Computed values

[HSE06 on r2SCAN geometries] indium gallium oxide (amorphous, 2 In per 1 Ga), O atom (bonded to 4 In at 2.12 to 2.28 Å), quenched, defect-free, sample ID 1 (remark: such values missed their lab check; a learned potential made the glass): quadrupole coupling C_Q of ¹⁷O = 1.70 MHz
[DFT (r2SCAN)] amorphous In-Ga-Zn oxide (In:Ga:Zn = 1:2:1), O atom (bonded to 3 Ga; 3.51 Å from the defect) at interstitial H (charge -1; as a hydroxyl; nearest metals Zn at 2.3 Å, Ga at 2.4 Å, Zn at 2.9 Å, In at 2.9 Å and Ga at 3.0 Å) (remark: such values missed their lab check; a learned potential made the glass; metals trap two of the electrons, and in HSE06 such forms are almost never as stable as charge +1; includes a lasting rearrangement of the glass): quadrupole coupling C_Q of ¹⁷O = 6.47 MHz, field-gradient asymmetry η = 0.20
[HSE06 on r2SCAN geometries] a-InGaZnO (In:Ga:Zn = 4:2:3), O atom (bonded to 2 In and 1 Ga; 2.63 Å from the defect) at an O vacancy (charge 0; the missing O was bonded to 1 In, 1 Ga and 1 Zn; nearest metals Ga at 1.5 Å, In at 1.7 Å, Zn at 2.3 Å, In at 3.2 Å and Zn at 3.4 Å) (remark: such values missed their lab check; a learned potential made the glass): quadrupole coupling C_Q of ¹⁷O = 5.01 MHz
[HSE06 on r2SCAN geometries] InGaZnO4 (amorphous), O atom (bonded to 1 In and 2 Ga; 2.77 Å from the defect) at an O vacancy (charge 0; the missing O was bonded to 3 In and 1 Ga; nearest metals In at 1.7 Å, In at 2.2 Å, Ga at 2.2 Å, In at 2.3 Å and Ga at 3.5 Å) (remark: such values missed their lab check; a learned potential made the glass; it may ionize in a larger cell; the sign means little, as η is near 1): quadrupole coupling C_Q of ¹⁷O = -4.49 MHz